When monoclinic Al2Si2O7 [C2/c] is calculated with r²SCAN+rVV10, the minimum optical phonon frequency at q = 0 is 129 cm⁻¹ and the maximum zone-center phonon frequency with LO-TO splitting is 1184 cm⁻¹.

We ran r²SCAN+U on spinel CoGa2O4 and found that its minimum optical phonon frequency at q = 0 is 134 cm⁻¹.

When cubic CrGa4 [Im-3m] is calculated with r²SCAN, the minimum optical phonon frequency at q = 0 is 75 cm⁻¹ and the highest Γ-point phonon frequency without LO–TO splitting is 341 cm⁻¹.